Simulation summary

We ran optB88-vdW on Co substituting for Ag in AgGaTe2 [I-42d] (1 in 10) (remark: doubtful: the moment doesn't fit the electron count, so bands are partly filled on this k-mesh) and found that its cell spin magnetic moment is 2.25 μB and its maximum spin magnetic moment on a single atom is 1.929 μB.
When a neutral La vacancy in Mg3La3AuIn2 [P31m] (27-atom cell) is calculated with DFT (r2SCAN), the density of states N(E) averaged over approximately EF ± 0.4 eV is 0.830 states/eV per atom.